Computed values

[r2SCAN+rVV10 with HSE06 band edges] KBr(100)/Ba₂ZrO₄(001) heterojunction: valence band lineup (film measured from the substrate) = -1.38 eV, conduction band lineup (film measured from the substrate) = -0.475 eV
[r2SCAN+rVV10 with HSE06 band edges] cubic PbTiO₃(110)/CuGaSe₂(110) heterojunction: valence band lineup (film measured from the substrate) = -1.89 eV, conduction band lineup (film measured from the substrate) = -0.546 eV